DFT results

rSCAN run on Zr4GaB (P4/mcc) (remark: doubtful: it includes the strain energy of another functional's geometry) finished: enthalpy of formation = -0.43 eV/atom
SG4 run on monoclinic Y₄Li₄Se₃STe₄ (Pm) (remark: doubtful: it includes the strain energy of another functional's geometry) finished: enthalpy of formation = -1.42 eV/atom
PBEsol run on rhombohedral TaRu₄NiAl₂ (R3̄m) finished: enthalpy of formation = -0.45 eV/atom
LDA run on rhombohedral Y₂IrNi₃ (R3̄m) (remark: doubtful: it includes the strain energy of another functional's geometry) finished: enthalpy of formation = -0.57 eV/atom
MACE-MPA-0 (machine-learned potential) run on cubic VMoMnGe (F4̄3m) (remark: not the ground state) finished: enthalpy of formation = -0.10 eV/atom
PBEsol+D3 run on orthorhombic CN₂OSe₂ (P2₁2₁2₁) (remark: doubtful: it includes the strain energy of another functional's geometry) finished: enthalpy of formation = 0.56 eV/atom
r2SCAN run on tetragonal Hf₂RhHg₃ (P4mm) finished: enthalpy of formation = -0.23 eV/atom
r2SCAN+rVV10 run on trigonal SnHfS₃Te (P3m1) finished: enthalpy of formation = -1.05 eV/atom
LDA run on monoclinic Ti₂Rh₂ZnCu (C2/m) (remark: doubtful: it includes the strain energy of another functional's geometry) finished: enthalpy of formation = -0.51 eV/atom
PET-OMat-S (machine-learned potential) run on tetragonal CrAg₂ (I4/mmm) finished: enthalpy of formation = 0.38 eV/atom
PBEsol run on rhombohedral Ta₃Co₃Al₂ (R32) finished: enthalpy of formation = -0.20 eV/atom
PBEsol run on SrTa2Sb2O11 (Cm) finished: enthalpy of formation = -2.21 eV/atom
LDA run on Hg3ZnS2Se2 (Cmm2) (remark: doubtful: it includes the strain energy of another functional's geometry) finished: enthalpy of formation = -0.37 eV/atom
r2SCAN run on rhombohedral Ge₄SnSe₂Te₃ (R3m) finished: enthalpy of formation = -0.11 eV/atom
PBEsol run on monoclinic Ni₃PdTe₈ (C2/m) finished: enthalpy of formation = -0.29 eV/atom
PET-MAD-S 1.6+D3(BJ) (machine-learned potential) run on tetragonal Mg₂SnS₄ (I4̄2m) finished: enthalpy of formation = -1.19 eV/atom
PBEsol run on LaPtPdAl2 (P4/nmm) finished: enthalpy of formation = -1.00 eV/atom
HSE06 run on hexagonal Hf₄AlC₂Te (P6̄m2) (remark: doubtful: it includes the strain energy of another functional's geometry) finished: enthalpy of formation = -0.87 eV/atom
LDA run on trigonal V₂Ru (P3̄m1) (remark: doubtful: it includes the strain energy of another functional's geometry) finished: enthalpy of formation = -0.22 eV/atom
HSE06 run on Ag3Rh3Co6Al4 (Cm) (remark: doubtful: it includes the strain energy of another functional's geometry) finished: enthalpy of formation = -0.32 eV/atom
vdW-DF-C09 run on HfZr3P4 (P-3m1), P-3m1 order with 5% unlike pairs (remark: doubtful: it includes the strain energy of another functional's geometry) finished: enthalpy of formation = -1.47 eV/atom
PBEsol run on Au2SnSb (Imma) finished: enthalpy of formation = -0.10 eV/atom
HSE06 run on LaYO3 (R-3), R-3 order with 50% unlike pairs finished: enthalpy of formation = -3.61 eV/atom
PBEsol run on Ga5AlN2As4 (Cm) finished: enthalpy of formation = -0.23 eV/atom
PBEsol run on hexagonal In₂ZrC (P6₃/mmc) finished: enthalpy of formation = 0.68 eV/atom
PBEsol run on tetragonal LaVSe₄ (I4₁/a) finished: enthalpy of formation = -0.99 eV/atom
LDA run on trigonal SnSi₅C₃Ge₃ (P3m1) (remark: doubtful: it includes the strain energy of another functional's geometry) finished: enthalpy of formation = 0.25 eV/atom
r2SCAN run on tetragonal Ag₄TeSe₅ (I4/m) finished: enthalpy of formation = -0.08 eV/atom
optB86b-vdW run on cubic NiFe (Pm3̄m) finished: enthalpy of formation = 0.10 eV/atom
r2SCAN-L run on hexagonal BaRh₃Ge₂ (P6/mmm) (remark: doubtful: it includes the strain energy of another functional's geometry) finished: enthalpy of formation = -0.66 eV/atom
r2SCAN+rVV10 run on TiSn4C5 (P3m1) finished: enthalpy of formation = 0.49 eV/atom
LDA run on triclinic AgLiIn₂Te₄ (P1) (remark: doubtful: it includes the strain energy of another functional's geometry) finished: enthalpy of formation = -0.33 eV/atom